crystal; symmetry; case; functional; remark; result
tin germanide SnGe; P63mc, No. 186; at 4.5 GPa; r2SCAN; doubtful: it includes the strain energy of another functional's geometry; ΔH relative to the zinc blende (B3) phase 17.33 meV/atom
GeSiO4; Imm2, No. 44; at 7.5 GPa; PET-MAD-S 1.6 (machine-learned potential); -; mean atomic volume 16 A^3/atom
barium strontium ruthenium oxide BaSrRu2O6; Imm2, No. 44; +3% uniaxial strain along [010]; SevenNet-0 (machine-learned potential); -; mean atomic volume 13 A^3/atom
indium gallium aluminum nitride InGaAlN3; Cm, No. 8; -; r2SCAN; -; "lattice constant a 10.85 angstrom; lattice parameter b 3.248 angstrom; c lattice constant 4.630 angstrom; ρ 5.706 g cm⁻³; ⟨dNN⟩ 1.941 angstrom; conventional-cell β 115.3 degrees"
tantalum niobium cobalt carbide TaNb6Co6C8; P6/m, No. 175; -; PBE; -; mean atomic volume 11 A^3/atom
silver copper bromide AgCuBr2; P3m1, No. 156; +1.5% biaxial strain in the (0001) plane; GFN1-xTB (tight binding); -; effective mass of electrons 0.52 m_0
intermetallic NbRe; Cmmm, No. 65; -; PBE; -; "DOS within ~0.2 eV of EF 0.584 states/eV per atom; Fermi-surface average of vF 6.884 10⁵ m/s"
intermetallic W2Mo5; C2/m, No. 12; -; PBEsol; -; mean atomic volume 15 A^3/atom
Ta2AsP; Imm2, No. 44; +4.5% shear strain between [010] and [100]; PBE; -; "DOS within ~0.2 eV of EF 0.139 states/eV per atom; strain energy Es 19.69 meV/atom; tangential stress 8.351 GPa"
ZrSSe; -; two-dimensional crystal, +0.8% biaxial strain in its plane; GFN1-xTB (tight binding); -; effective mass of electrons 1.14 m_0
Ruddlesden–Popper Na2Gd2Ti3O10; -; -; PBE+U; -; enthalpy of formation -3.3 eV per atom
mercury zinc telluride HgZn4Te5; I-4, No. 82; -; Stillinger-Weber (force field); -; "isotropic shear modulus μ (Hill approximation) 18.93 GPa; polycrystalline Young's modulus (Hill) 50.48 GPa; elastic stiffness c11 73.25 GPa; elastic stiffness c12 38.00 GPa; elastic stiffness c13 40.47 GPa; elastic stiffness c33 70.89 GPa"
MgGeO3; R32, No. 155; +1.6% biaxial strain in the (11-20) plane; mBJ; -; effective mass of electrons 0.40 m_0
hafnium sulfide HfS2; -; two-dimensional crystal, +3% uniaxial strain in its plane, at right angles to a shortest lattice vector, other dimensions held; HSE06; -; E_vac − E_VBM 6.9 eV
PbSi3C2Ge2; Cmm2, No. 35; -; AM05; -; DOS within ~0.2 eV of EF 0.266 states/eV per atom
ZnSO4; F-43m, No. 216; -; HSE06@PBE; -; calculated E_gap 6.5 eV